crystal	space group	case	functional	remark	result
MgHfIrZn	F-43m	-	HSE06	doubtful: it includes the strain energy of another functional's geometry	formation energy -0.54 eV/atom
rhombohedral Na₂CaGeCl₆	R3, No. 146	under biaxial strain of -2.25% in the (0001) plane	LDA	-	calculated band gap 3.88 eV